Simulation summary

Formula	Method	Remark	Result
defect chalcopyrite HgGa2Se4	BEEF-vdW	-	formation energy from the elements -0.47 eV atom⁻¹
chalcopyrite CuFeS2	MS2	in its own antiferromagnetic order	net magnetic moment μ 0.00 Bohr magnetons per atom